1. Nb₄ZrSe₉Te in P3m1: PBE+D3(BJ) mean atomic volume 21.6 Å3/atom
2. B20 cobalt monogermanide: r2SCAN DOS near E_F (about ±0.2 eV) 0.428 states/eV per atom, spin polarization ratio near the Fermi energy -13.34 %, highest spin magnetic moment among all atomic sites 1.033 μ_B
3. HfNbV₂O₈ in C2/m, lattice fixed to that of HfNbIr₂O₈: PBE mean nearest-neighbour distance 2.018 Å, average V-site bond length (6 nearest neighbors) 2.021 Å
4. Ti₂Sn₂S₅Te₃ in Pm: PBE+D3(BJ) a-axis length 6.489 Å, b lattice parameter 3.623 Å, unit-cell edge length c 12.12 Å, volumetric mass density 5.107 g/cc, mean nearest-neighbour distance 2.555 Å, conventional-cell β 90.22 degrees
5. Mo4S3Se3Te2 in Pm, -3% biaxial strain in the (001) plane: PBE+D3(BJ) strain energy 26.42 meV/atom, mean in-plane stress σ_∥ (positive = tensile) -7.342 GPa
6. MgCdSSe in P3m1, -2.4% (101̄0) biaxial strain: AM05 strain energy 6.483 meV/atom, mean in-plane stress σ_∥ (positive = tensile) -1.626 GPa
7. Nd₂Co₃Ga₉ in Cmcm: PBE mean atomic volume 16.5 Å3/atom
8. NiMo₃ in P2/m: MACE-MPA-0 (machine-learned potential) bulk modulus B 245 GPa
9. Li₁₄MnFeO₉ in P1: PBE+U magnetization M 0.36 Bohr magnetons per atom
10. TiWO₅ in Cc, +2.4% (100) biaxial strain: PET-MAD-S 1.6 (machine-learned potential) mean atomic volume 11.8 Å3/atom
11. CsKCl₂ in R3̄m, +0.5% (0001) biaxial strain: PBEsol static relative permittivity 5.8
12. YSc₂AlN₄ in I4̄m2, +1.5% (001) biaxial strain: PBEsol mean atomic volume 11.7 Å3/atom